rhombohedral Ba3 O8 Sb2 (R-3m), -1.2% biaxial strain parallel to (0001) | r2SCAN (remark: without LO-TO splitting) | highest zone-center phonon frequency 772 cm-1
orthorhombic Se1 Sn1 Sr2 Te3 (Ama2) | r2SCAN | lowest optical phonon at the zone centre (negative if imaginary) 33.98 cm⁻¹
hexagonal B2 Ir3 Sr1 (P6/mmm) | PBEsol | formation energy -0.50 eV/atom
trigonal Hf2 S3 Se3 Zr1 (P3m1) | r2SCAN+D3(BJ) (remark: without LO-TO splitting) | highest zone-center phonon frequency 330 cm-1
MgIn2SnO6 (R3) | PBEsol | volume 12.0 Å³/atom
tetragonal In2 Li1 Na1 Te4 (I-4), +4.5% shear, axes [001] and [100] | PBEsol | lowest optical phonon at the zone centre (negative if imaginary) 31.00 cm⁻¹ | mean electronic relative permittivity 6.849 | long-wavelength refractive index (mean over directions) 2.617
monoclinic Nb1 O4 Rb4 (C2/m) | SCAN+rVV10 (remark: doubtful: it includes the strain energy of another functional's geometry) | formation energy -1.85 eV/atom
monoclinic F1 In1 Mo1 O4 (C2/m), [001] axis strained by +3%, remaining dimensions unchanged | DD-r2SCANH | calculated smallest direct gap 7.531 eV